Computed values

1. cubic Co1 Ga1 Mo1 [F-43m], rhenium substituting for molybdenum (Re_{Mo}), 1-in-8 replacement: GGA-PBEsol (remark: doubtful) substitution energy E_sub 0.82 eV
2. triclinic Cu2 Mg1 Zn10 [P-1], cobalt substituting for copper (Co_{Cu}) (site 2 of 2), 1-in-4 replacement: BEEF-vdW (remark: doubtful: it includes the strain energy of another functional's geometry) substitution energy E_sub -0.04 eV
3. monoclinic O4 Sn1 Zr1 [C2/c]: r2SCAN+rVV10 calculated VBM–CBM gap 4.09 eV
4. HfB2 [P-3m1], Mg substituting for Hf, 1 in 18: rev-vdW-DF2 near-Fermi-level density of states (DOS, window half-width ≈ 0.4 eV) 0.077 states/eV per atom
5. orthorhombic Al5 Sr1 Zn2 [Immm]: MS-B86bl (remark: doubtful: it includes the strain energy of another functional's geometry) ΔHf -0.13 eV atom⁻¹
6. TaSi4C5 [P3m1], Ga substituting for Ta, 1 in 4: HSE substitution energy E_sub -0.34 eV
7. Cr1 Mo1, (110) surface slab, ~10 Å thick: HSE work function 4.75 eV
8. monoclinic Pb2 Se9 Sn3 Sr1 [C2]: r²SCAN (remark: doubtful: it includes the strain energy of another functional's geometry) ΔHf -0.53 eV atom⁻¹
9. trigonal Al3 As1 Ga1 P3 [P3m1], (11-20)-oriented surface, 9.7 Å slab: HSE average nearest-neighbor distance 2.349 angstrom, film thickness (nucleus to nucleus) 8.445 angstrom, shortest interatomic contact 2.291 angstrom
10. monoclinic Pb3 S1 Se1 Te1 [P2_1/m], (010)-oriented surface, 8.7 Å slab: HSE ionisation energy 5.10 eV
11. Mg2Sc2Pt3 [R-3m], neutral Pt-on-Sc antisite, 49-atom cell: r2SCAN+SOC near-Fermi-level density of states (DOS, window half-width ≈ 0.4 eV) 0.425 states/eV per atom
12. rhombohedral Al1 As4 In3 [R-3m], antimony substituting for indium (Sb_{In}) (site 2 of 2), 1-in-12 replacement: HSE near-Fermi-level density of states (DOS, window half-width ≈ 0.4 eV) 0.381 states/eV per atom
13. Hf2NbWC4 [C2/m]: MACE-MPA-0 (machine-learned potential) volume per atom 11.6 Å3/atom
14. La2AuGe [P21/m], neutral Ar interstitial, 32-atom cell, from the pure elements: GGA-PBEsol E_form 3.11 eV
15. monoclinic Cu3 Pd8 [C2/m], (100)-oriented surface, 8.3 Å slab: HSE near-Fermi-level density of states (DOS, window half-width ≈ 0.2 eV) 0.637 states/eV per atom
16. Hf3SnO8 [P2], V substituting for Hf (site 1 of 3), 1 in 6: r2SCAN+D3(BJ) substitution energy E_sub 4.10 eV